When RuPtNi2Ge4 (space group Pm) is calculated with LAK, the D(E) averaged from about 0.2 eV below to about 0.2 eV above EF is 0.308 states/eV per atom.

When Sr2TiNbO6 (space group P4/mmm, #123) is calculated with SCAN (remark: doubtful: the k-mesh, or the interpolation on it, may be too coarse), the D(E) averaged from about 0.2 eV below to about 0.2 eV above EF is 0.192 states/eV per atom.

When SrZn2Ge2 (space group I4/mmm) (at 0.5 GPa) is calculated with PBE, the D(E) averaged from about 0.2 eV below to about 0.2 eV above EF is 0.241 states/eV per atom.

When AuCdIn8 (space group C222, #21) is calculated with PBE (remark: doubtful), the D(E) averaged from about 0.2 eV below to about 0.2 eV above EF is 0.417 states/eV per atom.

When AuBiSe2 (space group P3m1, #156) is calculated with PBE, the D(E) averaged from about 0.2 eV below to about 0.2 eV above EF is 0.252 states/eV per atom and the mean carrier speed at the Fermi energy is 4.021 10⁵ m/s.

When Co3PtSi4 (space group R3, #146) ([11-20], [0001] shear strain component = +3.38%) is calculated with r²SCAN, the D(E) averaged from about 0.2 eV below to about 0.2 eV above EF is 0.416 states/eV per atom.

We ran PBE on CoNi3Si4 (space group R3, #146) and found that its D(E) averaged from about 0.2 eV below to about 0.2 eV above EF is 0.305 states/eV per atom.

We ran PBEsol on ZrTi3N4 (space group R-3m) (-1.6% biaxial strain in the (0001) plane) and found that its D(E) averaged from about 0.2 eV below to about 0.2 eV above EF is 0.378 states/eV per atom, its energy difference ΔE with respect to the unstrained lattice is 8.642 meV per atom and its direction-averaged in-plane stress σip (positive for tension) is -8.608 GPa.

When Ba2RuSnO6 (space group Fm-3m, #225) (pressurized to 6 GPa) is calculated with PBEsol, the D(E) averaged from about 0.2 eV below to about 0.2 eV above EF is 0.433 states/eV per atom, the spin polarization near EF is -92.41 % and the largest atomic spin magnetic moment is 1.354 Bohr magnetons.

We ran vdW-DF-C09 on B27 titanium monosilicide (+1.6% uniaxial deformation along [001]) and found that its D(E) averaged from about 0.2 eV below to about 0.2 eV above EF is 0.311 states/eV per atom.

We ran LDA on InBNAs (space group P3m1, #156) and found that its D(E) averaged from about 0.2 eV below to about 0.2 eV above EF is 0.380 states/eV per atom.

We ran WC on Ti3HfCN3 (space group Amm2) (+2.25% biaxial strain in the (100) plane) and found that its D(E) averaged from about 0.2 eV below to about 0.2 eV above EF is 0.377 states/eV per atom.